First-principles data

Formula & Space group & Functional & Result \\
\hline
ScTiSn & P4/nmm & r²SCAN & density ρ 5.41 g/cc; energy above the convex hull of competing phases -7 meV per atom; cohesive energy 4.58 eV atom⁻¹; electronic DOS g(EF) 0.63 per eV per atom \\
Ta2PtSe7 & C2/m & r2SCAN+D4 & ΔHf -0.72 eV atom⁻¹ \\
Dy2HfO5 & C2/c & r²SCAN & modulus of rigidity 52 GPa; Young's modulus 137 GPa \\
Ca3Cu4Sn4 (015) surface & Immm & r²SCAN & electron work function 3.84 eV \\